MACE-MPA-0 (machine-learned potential) gives hexagonal TlSb2 (P6/mmm, no. 191) a modulus of rigidity (Hill average) of 8.57 GPa, a VRH Young's modulus of 24.14 GPa, a stiffness matrix element C11 of 59.57 GPa, a stiffness matrix element C12 of 53.42 GPa, a stiffness matrix element C13 of 24.57 GPa and a stiffness matrix element C33 of 72.40 GPa.

GGA-PBEsol predicts that monoclinic LuAsO4 (P21/c, no. 14) has an enthalpy of formation of -2.28 eV atom⁻¹.

r2SCAN meta-GGA gives InGa6As6Sb (R3m) (at 6 GPa) a relative change in volume ΔV/V_0 of -7.402 %.

DFT-LDA predicts that orthorhombic YNiCu (Pmma, no. 51) (+1% biaxial strain in the (100) plane) has a D(E) averaged from about 0.2 eV below to about 0.2 eV above E_F of 0.611 states/eV per atom, an energy relative to the unstrained structure of 0.776 meV/atom and a mean biaxial stress (tension positive) of 0.860 GPa.